* CaFe4Sb12 in Im-3, spins alternating (110) planes: DFT (PBEsol) DOS near E_F (about ±0.4 eV) 0.872 states/eV per atom, largest local spin magnetic moment μ_spin 0.448 μ_B, energy relative to the ferromagnetically initialized state 18.73 meV per Fe atom
* Co2NiAg3 in P3m1: MACE-MPA-0 (machine-learned potential) incompressibility 123 GPa
* SrMgSCl2 in P2/m, monoclinic: rVV10 (remark: doubtful) hole conductivity effective mass (directional harmonic mean) 1.003 m_e
* TaMnGa in I4mm, tetragonal: WC (remark: doubtful: it includes the strain energy of another functional's geometry) E_f -0.12 eV atom⁻¹